Simulation summary

- Zn2SnO4 (P4122) with Ta on 25% of the Sn sites (3.1×10²¹ cm⁻³), periodic array of neutral dopants, at the undoped r2SCAN lattice, no spin-orbit coupling: LAK on r²SCAN geometries (remark: not checked against measurements) mean energy of the lowest Ta d level in the conduction band (above the valence band edge) 4.34 eV, bottom of the lowest Ta d level in the conduction band (above the valence band edge) 4.10 eV, top of the lowest Ta d level in the conduction band (above the valence band edge) 4.49 eV, filling of the lowest Ta d level in the conduction band 11 %, share on Ta of the lowest Ta d level in the conduction band 62 %